- NiAuSn6 [C2/m], Pb on the Sn site (site 3 of 4), 1 of 24 replaced: vdW-DF-C09 (remark: doubtful) D(E) averaged from about 0.4 eV below to about 0.4 eV above EF 0.474 states/eV per atom
- BaPdIn [C2/m], (001) surface, 11.4 Å film: HSE electron work function 2.19 eV
- Cu2HfSSe2 [C2/m], (001) surface plane, film thickness 6.6 Å: PET-MAD-S 1.6+D3(BJ) (machine-learned potential) surface formation energy 0.61 J/m²
- CaZn2GaAl [I-4m2], (100) surface, 10.1 Å film: GGA-PBEsol surface formation energy 1.09 J/m²
- HfWS4 [P21], (100) surface plane, film thickness 11.3 Å: HSE (remark: doubtful: the gap is so narrow that the bands may be crossed or inverted) calculated E_gap 0.06 eV
- Ca10LiIn [P-1]: HISS calculated E_gap 0.00 eV
- Ba3FeN3 [P63/m]: r²SCAN D(E) averaged from about 0.4 eV below to about 0.4 eV above EF 0.161 states/eV per atom, max. atomic spin moment ms 1.694 Bohr magnetons
- infinite-layer CaCuO2, Ru on the Cu site, 1 of 8 replaced: r²SCAN (remark: doubtful: the cells may be in different spin or electronic states, so their differences needn't come from the stated change) substitution energy 0.16 eV
- YNi2Al2 [I4/mmm], (100) surface plane, film thickness 7.9 Å: GGA-PBEsol electron work function 4.07 eV
- CdZnTe2 [P-4m2], Mn substituting for Zn, 1 in 8: GGA-PBEsol total spin moment ms of the cell 5 Bohr magnetons, max. atomic spin moment ms 4.253 Bohr magnetons
- Ca3LaAu4 [Im-3m]: r²SCAN D(E) averaged from about 0.4 eV below to about 0.4 eV above EF 0.639 states/eV per atom
- SrPdSb [P-6m2], (11-20) surface plane, film thickness 11.3 Å: GGA-PBEsol electron work function 3.92 eV